DFT results

1. amorphous InGaZnO4 (cooled at 270 K/ps), O atom (bonded to 1 In, 2 Ga and 1 Zn; 2.98 Å from the defect) at an O vacancy holding one H (charge -1; as H on metal; the missing O was bonded to 2 In and 1 Ga; nearest metals In at 1.8 Å, Ga at 2.1 Å, In at 2.4 Å, In at 3.5 Å and Ga at 3.5 Å): LAK on r2SCAN geometries (remark: such values missed their lab check; a learned potential made the glass; it may ionize in a larger cell; metals trap two of the electrons, and in HSE06 such forms are almost never as stable as charge +1) ¹⁷O quadrupolar coupling constant C_Q 2.75 MHz